hydroxylated (0001) surface of wurtzite ZnO with 5.6 bridging OH groups per nm², surface O atom (bonded to H and Zn; accepting 2 H bonds from O; 0.6 Å above the adsorbate-free surface's top heavy atom) beside intact adsorbed EtOH, θ = 0.92 nm⁻²; r2SCAN ΔSCF on r2SCAN+rVV10 geometries (remark: the slab has an unscreened polarization field; at best metastable, as a reacted form is lower; a bond of the surface opens); O 1s core-level shift from the substrate line (final-state part only): 1.43 eV